DFT results

Li3Mg2IrO6 in C2/m | r2SCAN shifted to the HSE06 gap | refractive index at 589 nm (along b) 0.12 | refractive index at 589 nm (along a) 0.27 | refractive index at 589 nm (perpendicular to the ab plane) 2.78
Ca8Ir2In in C2 | DFT (r2SCAN) | states at the Fermi level per eV per atom of its element (Ca 3d) 0.39 | states at the Fermi level per eV per atom of its element (Ir 5d) 0.20 | states at the Fermi level per eV per atom of its element (In 5s) 0.027 | states at the Fermi level per eV per atom of its element (In 5p) 0.95